First-principles data

formula; symmetry; system; functional; result
hafnon (HfSiO4); -; barium-on-silicon substitution; HSE06; "closest barium–oxygen distance, charge state -2 2.26 Å; barium displacement from the lattice site in the -2 charge state 0.78 Å"
PbZrO3; Pbam; Ba on Pb's site, on the 4h site with 8 O neighbours at a mean 2.73 Å; DD-RSH-CAM; "closest barium–oxygen distance, charge state 0 2.66 Å; barium displacement from the lattice site in the 0 charge state 0.35 Å"